Calculated properties

CuHg2GaTeS3 (Cm, monoclinic); HSEsol; electron effective mass m* 0.09 mₑ
In2Ga3AlP2As4 (P1, triclinic); rSCAN (remark: doubtful: it includes the strain energy of another functional's geometry); Ga5AlP2As4–In5AlP2As4 mixing energy (R3 endmembers as reference) 13.10 meV per atom
SnGe5S2Te4 (Cm, monoclinic), uniaxial strain ε = +2% along [100]; PET-MAD-S 1.6 (machine-learned potential); lowest zone-center optical phonon frequency (negative if imaginary) 38.28 cm-1
TiRhCuPb (F-43m); RPA@r2SCAN; heat of formation -0.24 eV/atom
ordered Sn0.5Ge2.5C (R3m, rhombohedral), -1.5% biaxial strain parallel to (0001); PET-OMAD-S (machine-learned potential) (remark: without LO-TO splitting); top zone-centre optical mode 795 cm-1
ordered Mg0.5Zn0.5S (P3m1, trigonal), +1.2% biaxial strain parallel to (0001); WC; calculated energy band gap 2.47 eV
HfRh2Zn intermetallic (Fm-3m, cubic), keeping the HfAu2Zn lattice; r²SCAN; average distance from each atom to its closest neighbor 2.831 Å; average of the 8 shortest interatomic distances from the Rh site 2.831 Å
Fe2Si (P-3m1), +1% biaxial strain in the (0001) plane; LDA; magnetic moment 0.64 μB/atom
Hf2Ti3MoN6 (P-3m1); r2SCAN+rVV10; heat of formation -1.69 eV/atom
barium palladium oxide (Ba2PdO4) (Cmmm, orthorhombic); PBEsol+DMFT; maximum PM-phase persistent d-shell moment 0.000 μ_B; largest instantaneous d-shell magnetic moment 1.116 μ_B
Zr2AgAl (P4/mmm); LDA; density of electronic states g(E) within roughly 0.2 eV on either side of the Fermi level 0.768 states/eV per atom; average vF 4.025 10⁵ m/s
BaO (P63/mmc), started as wurtzite; LDA; volume per atom 23.4 A^3/atom
HfCu2 intermetallic (P6/mmm, hexagonal); HSE06; density of electronic states g(E) within roughly 0.2 eV on either side of the Fermi level 0.355 states/eV per atom; average vF 5.670 10⁵ m/s
CuAgIn (Cc); HSE06; density of electronic states g(E) within roughly 0.4 eV on either side of the Fermi level 0.176 states/eV per atom; ω_max(Γ) of the simulation cell 200.7 cm-1
calcium indium sulfide (Ca2In2S5) (P-3m1, trigonal), -0.8% biaxial strain parallel to (0001); r2SCAN+D3(BJ)-ATM; calculated energy band gap 1.21 eV
InAl2BN4 (P-42m, tetragonal); BLYP; calculated lowest direct bandgap 2.236 eV
Hf2SnSSe5 (P3m1, trigonal), uniaxial strain ε = +1.6% along [11-20]; r2SCAN+D3(BJ); strain energy per atom 2.313 meV per atom; σ (uniaxial, tension positive) 1.812 GPa
YNbAl4 (F-43m); r²SCAN; heat of formation -0.44 eV/atom
CaGeIn4Se8 (R3m, rhombohedral); PBEsol; compression modulus 50 GPa
K2PdO2 (Cmc21); r2SCAN+D3(BJ)-ATM; calculated energy band gap 1.83 eV
NbV2Ga3 intermetallic (C2/m, monoclinic); PBEsol; heat of formation -0.24 eV/atom
hafnium tantalum carbide (Hf2TaC2) (R-3m, rhombohedral), keeping the Hf2ZrC2 lattice; HSE06; calculated energy band gap 0.00 eV
Sr2CuInO3S (P4/nmm, tetragonal), +0.8% biaxial strain parallel to (001); HSE06; volume per atom 16.4 A^3/atom
TiCu2Ir (Fm-3m); PET-OMat-S (machine-learned potential); heat of formation -0.14 eV/atom
AgCuTl2S4 (I-42m), +3.6% biaxial strain in the (001) plane; r²SCAN; volume per atom 24.2 A^3/atom
copper gallium tin telluride (CuGaSnTe4) (I-4, tetragonal), keeping the CuAlSnTe4 lattice; r²SCAN (remark: without LO-TO splitting); top zone-centre optical mode 198 cm-1
MgSbSe2Br (C2/m); r²SCAN; hole eff. mass (directional harmonic avg.) 1.612 mₑ
TiTa3C2P2 (P3m1, trigonal); MACE-MPA-0 (machine-learned potential); lowest zone-center optical phonon frequency (negative if imaginary) 77.91 cm-1
zirconium tungsten silicide (ZrW2Si2) (P4/mbm, tetragonal), keeping the ZrTa2Si2 lattice; HSE06; density of electronic states g(E) within roughly 0.2 eV on either side of the Fermi level 0.462 states/eV per atom
BaGa2Se2Te2 (Cccm, orthorhombic); PBEsol (remark: doubtful); ε(0) 11.9
LiTiRhPb intermetallic (F-43m, cubic); HSE06; volume per atom 15.8 A^3/atom
MnCoNiTl intermetallic (F-43m, cubic); HSE06; magnetic moment 1.54 μB/atom